- unpassivated a-HfO2 slab without adsorbates, reaction C4H9S* → C4H8 + S* + H* at a full inhibitor layer of butanethiol (bound by BuSH → C4H9S* + H*; 0.8 per nm²), A = 1.19 nm² per cell: optB88-vdW//r2SCAN+rVV10 (remark: r2SCAN+rVV10 missed its lab check on layers' densities and losses; one patch of a glass that a learned potential made) activation barrier 2.31 eV, reaction energy (to the adsorbed products) 0.75 eV, reaction energy (to the separated products) 1.36 eV, desorption energy of the gaseous product 0.62 eV
- bare TiN(100), reaction [C4H11O3Si]* + Mo(CO)6 → [C4H11O3Si]Mo(CO)5* + CO at a full inhibitor layer of butyltrihydroxysilane (bound by Si(nBu)(OH)3 → SiC4H11O3* + ½ H2; 5.6 per nm²), less one molecule per cell,, 1.78 nm² cell: optB88-vdW//r2SCAN+rVV10 (remark: not checked against measurements; a higher saddle may lie on the way; a structure isn't fully relaxed; from a constrained structure, not a true saddle; its electronic state is in doubt) activation barrier (from the adsorbed state) 3.03 eV